At the r²SCAN ΔSCF level, F on O's site next to interstitial H in HfSiO4 in I41/amd (charge 0, atom: Si with 1 H at 1.45 Å, 3 O at 1.64 to 1.65 Å and 1 F at 2.10 Å, 1.5 Å from the defect) (remark: such values missed their lab check; the frozen core may make Si's shifts 10 to 20% too large) shows a core-level Si 2p binding-energy shift (relative to the perfect crystal) of -0.50 eV, an initial-state part of the Si 2p shift (relative to the perfect crystal) of -0.34 eV and a final-state (screening) part of the Si 2p shift (relative to the perfect crystal) of -0.16 eV.
According to ωB97X-D3(BJ), the reactant complex of the gas-phase protolysis SnCl2 + HCOOH → Sn(HCOO)Cl + HCl (singlet) has a H-Cl distance (bond that the reaction forms) of 2.07 Å and a H-Cl Mayer bond order (bond that the reaction forms) of 0.16.
At the TASK level, a Si dangling bond back-bonded to three C atoms near the SiO$_2$/4H-SiC(11$\bar{2}$0) interface (d = 0.8 Å into 4H-SiC from interface 2) (remark: one site in one model; shallow levels aren't counted) shows a stable charge with the Fermi level at the VBM of 4H-SiC of 1 e and a stable charge with the Fermi level at the CBM of 4H-SiC of -1 e.
At the r²SCAN+rVV10 level, the band of the symmetric C-H stretch of CH3 bonded to Si (the lower in wavenumber of 2 such; one mode per cell) at the reacting site after the step O-H* + SiMe2(NMe2)2 → O-SiMe2(NMe2)* + HNMe2 on hydroxylated monoclinic HfO2(-111), with 2.3 terminal OH and 2.3 bridging OH per nm² (1.3 nm² cell) (remark: such values missed their lab check in r2SCAN+rVV10; the product may have lower forms) shows a harmonic wavenumber of 2969 cm-1, an anharmonic wavenumber (Morse estimate) of 2841 cm-1 and a harmonic wavenumber with D in place of H of 2139 cm-1.
According to r²SCAN-D4//PBE0-D3(BJ), the gas-phase reaction PbH2 → PbH + H (remark: spin-orbit coupling is treated only roughly) has a bond dissociation enthalpy at 298 K of 205.2 kJ/mol.
At the r²SCAN ΔSCF on r²SCAN+rVV10 geometries level, a C atom (bonded to H and 2 O, and to O of the surface) of intact adsorbed HCOOH on clean MgO(100) slab (at a coverage of 0.71/nm²) (remark: at best metastable, as a reacted form is lower) shows a core-level C 1s binding energy (from the vacuum level of the adsorbate-free surface, calibrated to one measured line) of 293.22 eV.
According to r²SCAN+rVV10, EtOH adsorbed on bare rutile TiO2(110) (coverage 0.87 × 10¹⁴ cm⁻², molecular state) (remark: depends on the slab's thickness) has an adsorption energy (negative if bound) of -1.47 eV.
At the DFT-r2SCAN level, an NbOI2-type monolayer of NbOCl2 (at -2% strain along the halogen-bridged axis with the other axis held, relaxed from a polar start) (remark: not checked against measurements) shows a 2D stress along the metal-oxygen chain axis (positive if tensile) of -0.11 N/m and a 2D stress along the halogen-bridged axis (positive if tensile) of -1.53 N/m.
According to r²SCAN-D4//ωB97X-D3(BJ), the product complex of the vapor-phase ligand redistribution NbBr$_5$ + AlI$_3$ → NbBr$_4$I + AlBrI$_2$ (calculated as a singlet) (remark: not checked against measurements) has an enthalpy at 298 K relative to the separated reactants of -74.4 kJ/mol.
According to HISS, an O dangling bond backed by a single Al near the interface of amorphous Al$_2$O$_3$ deposited on monolayer WSe$_2$ (1.2 Å into the amorphous Al2O3 from interface 2, Fermi level at the VBM of monolayer WSe2, against H2 molecules) (remark: one site in one model; not converged with the cell's size; not checked against measurements) has a formation energy from the H-passivated site (charge +1) of 3.72 eV.
At the DFT-r2SCAN level, the twin boundary on (20$\bar{2}$3) in WC-type MoP (remark: not checked against measurements) shows a work of separation of 3.62 J/m².
At the r²SCAN+rVV10 level, the antipolar Pbca polymorph of HfO$_2$ containing 6.25% scandium in its cation sublattice and 3.12% fluorine in its anion sublattice (zero external stress, random alloy modelled by one Hf$_{30}$Sc$_2$O$_{62}$F$_2$ SQS) shows a mean Bader charge of Sc of 2.14 e, a mean Bader charge of Hf of 2.73 e, a mean Bader charge of O of -1.36 e and a mean Bader charge of F of -0.82 e.
At the transition-state theory on r²SCAN+rVV10 level, one Ar atom in low-density amorphous form of SiO$_2$ (at the bottleneck of one simulation cell, within a ring of 10 Si and 10 O, centered 2.87 Å from the nearest atom of the unperturbed glass, shortest contact Ar···O 2.97 Å) (remark: not checked against measurements; the glass is a bond-switching model; the top is approximate, as no saddle converged; uncertain by an order of magnitude or more; a real film may be far more permeable) shows a log10 of the permeability in mol/(m s Pa) (that cell's, dilute gas, 25 °C) of -12.8, a log10 of the permeability in mol/(m s Pa) (that cell's, dilute gas, 200 °C) of -13.1, a log10 of the permeability in mol/(m s Pa) (that cell's, dilute gas, 400 °C) of -13.2 and a log10 of the permeability in mol/(m s Pa) (that cell's, dilute gas, 900 °C) of -13.3.
According to r²SCAN+rVV10, the reaction In(hfac)2* + F* + Hhfac(g) → In(hfac)3* + HF(g) at a top In atom (originally bonded to 6 F) on InF$_3$ surface with (01$\bar{1}$2) orientation (A = 1.17 nm² per surface cell) (remark: not checked against measurements; a state may be metastable; crowded by its periodic images) has a reaction energy of the ligand's uptake of 0.16 eV.
At the r²SCAN+rVV10//rev-vdW-DF2 level, Cl atom transfer from adsorbed RuCl2(CO)2 to the Al-terminated RuAl(100) surface, leaving RuCl(CO)2* (remark: the same calculation in rev-vdW-DF2 missed its lab check; the barrier may be too low, as DFT didn't follow the whole path) shows an activation barrier from the adsorbed reactant of 0.37 eV.
According to rev-vdW-DF2, Ir(EtCp)(cod) adsorbed on Ir(111) precovered with 5.6 NH per nm² (1.61 nm² cell, cod: 1,5-cyclooctadiene) (remark: this method missed its lab check on clean surfaces; the layer has a lower arrangement that the search missed; the search may have missed a lower arrangement of the layer; it binds differently on the clean surface) has a change in adsorption energy from the clean surface (positive if weaker) of 0.21 eV.
At the LC-ωPBE-D3(BJ)/SMD//B3LYP-D4 level, H$_2$SO$_4$-mediated Al–O bond scission in the Al$_2$O$_3$ model cluster Al(OH)$_2$(H$_2$O)-OAl(OH)$_2$(H$_2$O) in water (route starting with metal binding of the new group, in 1 M pre-associated etchant with 3 extra explicit solvent waters) (remark: this method missed its lab check; includes the metal's uptake of water; the metal may hold too few waters; forms with a further bridge, which can be much lower, were left out) shows a Gibbs energy of the reactant complex relative to the separated reactants (25 °C) of -32.6 kJ/mol, a Gibbs energy of the intermediate relative to the separated reactants (with the bond whole and a new group other than water on the metal, 25 °C) of -100.4 kJ/mol, a Gibbs energy of the second transition state relative to the separated reactants (Al-O breaks and 2 H transfers, 25 °C) of -34.9 kJ/mol and a Gibbs energy of the product complex relative to the separated reactants (25 °C) of -52.2 kJ/mol.
At the transition-state theory on RPBE with r²SCAN+rVV10's prefactor level, an Ag monomer at a close-packed step on Cu(100) (remark: the same calculation in r2SCAN+rVV10 missed its lab check on barriers) shows a rate per path of hopping along the step's foot (25 °C) of 1.4e+09 s⁻¹, a rate per path of hopping along the step's foot (100 °C) of 6.3e+09 s⁻¹, a rate per path of hopping along the step's foot (250 °C) of 3.4e+10 s⁻¹ and a rate per path of hopping along the step's foot (400 °C) of 8.8e+10 s⁻¹.
At the a collision-limit estimate on ωB97M(2)//PBE0-D3(BJ) level, the gas-phase reaction ScCl2 → ScCl + Cl (remark: not checked against measurements; a ground state's spin is unsure) shows a log10 of an upper bound on the high-pressure rate constant in s⁻¹ (200 °C) of -39.2, a log10 of an upper bound on the high-pressure rate constant in s⁻¹ (300 °C) of -29.7 and a log10 of an upper bound on the high-pressure rate constant in s⁻¹ (400 °C) of -23.0.
According to DFT-r2SCAN, antipolar orthorhombic (Pbca) Hf0.5Zr0.5O2 with Ge on 18.8% of the cation sites (stress-free, one quasi-random Hf13Zr13Ge6O64 cell) (remark: not checked against measurements) has a theoretical band gap (counting any defect levels) of 3.65 eV.
According to DFT-HSE06, Co on Si's site in 4H-SiC in P63mc (on the hexagonal site of Si, net spin 4 μB at charge -1 and 3 μB at charge -2) (remark: the spin is unsure; such values missed their lab check) has an emission width at 0 K (electron capture at charge -1) of 0.36 eV and an emission width at 0 K (hole capture at charge -2) of 0.37 eV.
At the rev-vdW-DF2//r²SCAN+rVV10 level, the etch step F2(g) → 2 F (together on a further Si), with the surface's Si-Si and Si-H parted (the first reaction of F2 near the Si-Si dimer bond of (*Si)2(*SiH)SiF) on (2×1)-reconstructed Si(100) carrying one H on every dimer atom (A = 1.18 nm² per surface cell) (remark: r2SCAN+rVV10 missed its lab check on barriers; another bond may react more easily; the saddle may be that of another motion) shows an activation barrier (from the adsorbed state) of 0.00 eV, a transition-state energy (relative to the separated reactants) of -0.12 eV and an overall barrier (largest rise from any state to a later one) of 0.00 eV.
At the r²SCAN with HSE06 band edges level, Ga on the Bi site (Ga$_{\mathrm{Bi}}$) in Aurivillius-phase SBT in Cmc2$_1$, orthorhombic (Δμ$_i$ = 0 for all elements, relative to the elemental phases) (remark: not checked against measurements) shows a formation energy with Fermi level in mid gap of -0.44 eV and a most stable charge with Fermi level in mid gap of 0.00 e.
According to HISS, O interstitial in low-density amorphous InGaZnO$_4$ (4.75 g/cm³) (at a site where it rests at charge 0 as a peroxide ion, with O bonded to Ga at 1.90 Å, In at 2.28 Å, and O bonded to Zn at 2.15 Å, In at 2.25 Å, In at 2.26 Å) (remark: a learned potential made the glass; not checked against measurements, and a related check on crystals missed; one site in one model; includes a lasting rearrangement of the glass) has a transition level below conduction band (0/-2) of 1.43 eV and a transition level above valence band (0/-2) of 2.03 eV.